Calculated properties

When an In atom (bonded to 6 O; 3.86 Å from the defect) at an O vacancy holding one H (charge -1; as H on metal; the missing O was bonded to 2 In and 1 Ga; nearest metals Ga at 1.8 Å, In at 2.2 Å, In at 2.5 Å, Ga at 3.2 Å and In at 3.5 Å) in a-InGaZnO₄ (low density, 5.24 g/cc) is calculated with r2SCAN (remark: not checked against measurements; a learned potential made the glass; metals trap two of the electrons, and in HSE06 such forms are almost never as stable as charge +1; includes a lasting rearrangement of the glass; without the cell's charged background, about 0.2 eV higher per unit of positive charge; with the core hole its sign may differ), the In 1s BE shift (initial state only) vs. mean In BE of the defect-free film is -0.09 eV and the In 1s binding energy shift in the initial-state approximation, relative to the same atom without the defect is -0.10 eV.
When an In atom (bonded to 6 O; 2.86 Å from the defect) at interstitial H (charge +1; as a hydroxyl; nearest metals Ga at 2.4 Å, Zn at 2.6 Å, In at 2.6 Å, Ga at 2.7 Å and Zn at 2.9 Å) in amorphous mixed oxide of indium, gallium and zinc in the atomic proportions 1:3:2 is calculated with r2SCAN (remark: not checked against measurements; a learned potential made the glass; without the cell's charged background, about 0.2 eV higher per unit of positive charge; with the core hole its sign may differ), the In 1s BE shift (initial state only) vs. mean In BE of the defect-free film is -0.24 eV and the In 1s binding energy shift in the initial-state approximation, relative to the same atom without the defect is 0.28 eV.
We ran r2SCAN on an In atom (bonded to 5 O; 2.80 Å from the defect) at an O vacancy (charge +2; the missing O was bonded to 2 In and 1 Ga; nearest metals In at 2.1 Å, Ga at 2.4 Å, In at 2.8 Å, In at 3.1 Å and In at 3.5 Å) in amorphous In-Ga-O with In:Ga = 3:1 (remark: not checked against measurements; a learned potential made the glass; includes a lasting rearrangement of the glass; without the cell's charged background, about 0.2 eV higher per unit of positive charge; with the core hole its sign may differ) and found that its In 1s BE shift (initial state only) vs. mean In BE of the defect-free film is 0.23 eV and its In 1s binding energy shift in the initial-state approximation, relative to the same atom without the defect is 0.08 eV.
We ran r2SCAN on an In atom (bonded to 6 O; 2.67 Å from the defect) at interstitial H (charge +1; as a hydroxyl; nearest metals In at 2.5 Å, In at 2.7 Å, Ga at 3.0 Å, In at 3.2 Å and In at 3.3 Å) in amorphous mixed oxide of indium, gallium and zinc in the atomic proportions 1:4:1 (remark: not checked against measurements; a learned potential made the glass; without the cell's charged background, about 0.2 eV higher per unit of positive charge; with the core hole its sign may differ) and found that its In 1s BE shift (initial state only) vs. mean In BE of the defect-free film is -0.06 eV and its In 1s binding energy shift in the initial-state approximation, relative to the same atom without the defect is 0.23 eV.
We ran r2SCAN on an In atom (bonded to 4 O; to 5 O without the defect; 2.33 Å from the defect) at an O vacancy (charge 0; the missing O was bonded to 2 In and 1 Zn; nearest metals In at 1.6 Å, In at 2.3 Å, Ga at 2.8 Å, Zn at 2.9 Å and Ga at 3.4 Å) in amorphous mixed oxide of indium, gallium and zinc in the atomic proportions 3:2:1 (remark: not checked against measurements; a learned potential made the glass; with the core hole its sign may differ) and found that its In 1s BE shift (initial state only) vs. mean In BE of the defect-free film is 0.05 eV and its In 1s binding energy shift in the initial-state approximation, relative to the same atom without the defect is 0.45 eV.
We ran r2SCAN on an In atom (bonded to 6 O; 3.82 Å from the defect) at an O vacancy holding two H (charge 0; as two H on metals; the missing O was bonded to 2 In, 1 Ga and 1 Zn; nearest metals In at 2.1 Å, In at 2.1 Å, Ga at 2.3 Å, Zn at 2.8 Å and Ga at 3.3 Å) in amorphous In-Ga-Zn oxide (In:Ga:Zn = 3:1:2) (remark: not checked against measurements; a learned potential made the glass; includes a lasting rearrangement of the glass; with the core hole its sign may differ) and found that its In 1s BE shift (initial state only) vs. mean In BE of the defect-free film is -0.42 eV and its In 1s binding energy shift in the initial-state approximation, relative to the same atom without the defect is 0.02 eV.
When an In atom (bonded to 5 O; 2.63 Å from the defect) at interstitial H (charge -1; as a hydroxyl; nearest metals In at 2.6 Å, In at 2.6 Å, In at 2.6 Å, In at 2.7 Å and In at 3.4 Å) in amorphous mixed oxide of indium, gallium and zinc in the atomic proportions 10:1:1 is calculated with r2SCAN (remark: not checked against measurements; a learned potential made the glass; it may ionize in a larger cell; metals trap two of the electrons, and in HSE06 such forms are almost never as stable as charge +1; without the cell's charged background, about 0.2 eV higher per unit of positive charge; with the core hole its sign may differ), the In 1s BE shift (initial state only) vs. mean In BE of the defect-free film is 0.31 eV and the In 1s binding energy shift in the initial-state approximation, relative to the same atom without the defect is 0.03 eV.
When an In atom (bonded to 5 O; 2.54 Å from the defect) at an O vacancy holding two H (charge +2; as one H on metal and a hydroxyl; the missing O was bonded to 4 In; nearest metals In at 2.1 Å, In at 2.2 Å, In at 2.7 Å, In at 3.1 Å and In at 3.5 Å) in amorphous In-Zn-O with In:Zn = 2:1 is calculated with r2SCAN (remark: not checked against measurements; a learned potential made the glass; without the cell's charged background, about 0.2 eV higher per unit of positive charge; with the core hole its sign may differ), the In 1s BE shift (initial state only) vs. mean In BE of the defect-free film is 0.29 eV and the In 1s binding energy shift in the initial-state approximation, relative to the same atom without the defect is 0.55 eV.